Formula  Space group  System  Functional  Remark  Surface energy σ [J m-2]
KIrSeS  P-3m1  (01-12) surface  DFT (r2SCAN)  -  0.61
Au₃In₇(1 1 1) slab  Im3̄m  -  DFT (r2SCAN)  -  0.47
tetraarsenic pentasulfide(1 0 2̄) slab  P2₁/m  -  r2SCAN+rVV10  -  0.18
NaCdAs₇O₁₈(0001) slab  R3m  -  r2SCAN+rVV10  may be polar  0.96
yttrium hypocarbide(101̄4) slab  R3̄m  -  DFT (PBEsol)  -  1.00
Rh₇Sn(3 3 1) slab  Fm3̄m  -  DFT (r2SCAN)  -  2.15
InGaI4  Pnna  (110) surface  r2SCAN+rVV10  -  0.17
La3BiO4Se3  Amm2  (001) surface  DFT (r2SCAN)  -  0.65
Mg2InN  P63/mmc  (0001) surface  r2SCAN+rVV10  -  0.83
niccolite (nickel monoarsenide)  -  (101̄0)-oriented surface, no spin  DFT (r2SCAN)  -  0.90
YGe₃(1 0 1) slab  Cmcm  -  DFT-LDA  -  1.20
TlCuMg₂₃Cd₇S₃₂(1 0 0) slab  Cm  -  DFT (r2SCAN)  -  0.62
cubic SrTaO₃(2 2 1) slab  -  -  DFT (r2SCAN)  -  1.26
Zr₂ZnGa₅(1 1 6) slab  I4/mmm  -  DFT (r2SCAN)  -  1.27
OsSeS(2 2 1) slab  P2₁3  -  DFT (r2SCAN)  -  1.56
RbV₄O₁₀(0 0 1) slab  Cmcm  -  DFT (r2SCAN)  -  0.23